Simulation summary

With DFT (r2SCAN), we obtain for In2O [Pn-3m] a volume of 21.3 Å³ per atom.

Calculations on InGa5As3Sb3 [Cm, no. 8] (+6.75% shear strain between [100] and [010]) with SevenNet-0 (machine-learned potential) yield an E(ε) − E(0) of 6.617 meV atom⁻¹ and a shearing stress (τ) of 1.133 GPa.

With DFT-PBE, we obtain for LuYO3 [P3m1] a softest optical mode frequency at q = 0 (negative if unstable) of 117.1 cm-1.

With PET-MAD-S 1.6 (machine-learned potential), we obtain for PbAg4Sb2 [R-3m, no. 166] (remark: without LO-TO splitting) a highest Γ-point phonon frequency of 133 cm-1.

Calculations on Sn2Sb2Se5 [Cm, no. 8] (+2.4% biaxial strain in the (001) plane, other dimensions held) with DFT-PBEsol (remark: doubtful) yield an E(ε) − E(0) of 10.27 meV atom⁻¹.

With DFT-PBE, we obtain for NaAgH2S2 [Pccm, no. 49] a conduction-band effective mass of 0.32 m_e.

Calculations on Nb5CN4 [R-3m, no. 166] (at 9 GPa) with AM05 yield a theoretical bandgap energy of 0.00 eV.

Calculations on Al2AsPO8 [I-4, no. 82] with DFT-PBEsol yield a theoretical bandgap energy of 4.66 eV.

Calculations on K2GeBr6 [Fm-3m, no. 225] with PET-OMat-S (machine-learned potential) yield a bulk modulus B of 12 GPa.

With DFT-PBEsol, we obtain for WRe2 [Fmmm] a volume of 15.0 Å³ per atom.

With DFT (LDA), we obtain for CSi2O6 [C2, no. 5] (remark: doubtful: it includes the strain energy of another functional's geometry) a heat of formation of -2.50 eV atom⁻¹.

With DFT (r2SCAN), we obtain for NiNbO4 [P2/c, no. 13] (on the lattice of FeNbO4) an average nearest-neighbor distance ⟨dNN⟩ of 1.946 Å and a ⟨dNN⟩ (Ni site, 6-fold coordination) of 1.992 Å.